Task: estimate the hybrid DFT (HSE06) result for a neutral Na vacancy (site 1 of 2) in Na2ScSbTe4 in P2/m (32-atom cell).
Answer: calculated largest gap near E<sub>F</sub> 1.300 eV and calculated gap between the highest occupied and lowest unoccupied levels 0.000 eV

Task: estimate the hybrid DFT (HSE06) result for As replacing N (site 3 of 5) in InGa<sub>5</sub>N<sub>5</sub>Sb in P3m1, no. 156 (1 out of 15).
Answer: substitutional energy 1.01 eV